Computed values

Within DFT-r2SCAN, Hf4TaMo7 in R-3m, no. 166 is found to have a formation energy from the elements of -0.17 eV per atom.
Within Boltzmann equation in r2SCAN+rVV10, AgAlTe2 in I-42d (temperature: 300) is found to have an average lattice thermal conductivity at 300 K from the Boltzmann transport equation with r2SCAN of 1.50 W/m·K, a smallest eigenvalue of the κL tensor at 300 K (r2SCAN-BTE) of 1.43 W/m·K, a r2SCAN Boltzmann-transport lattice thermal conductivity anisotropy (highest/lowest direction) at 300 K of 1.08, a mean relative spectral width of the phonon modes at 300 K from Boltzmann transport theory at the r²SCAN level of 2.72 % and a wave-like tunneling fraction of the lattice thermal conductivity at 300 K from the Boltzmann transport equation with r2SCAN of 5.67 %.
HfP2O7 in P21, no. 4 was studied in DFT-r2SCAN (remark: without LO-TO splitting), where its top zone-centre optical mode equals 1271 cm⁻¹.
AgPt3O6 in Cmmm, no. 65 was studied in DFT-r2SCAN (remark: the magnetic order is undecided), where its net magnetization equals 0.06 μ_B/atom.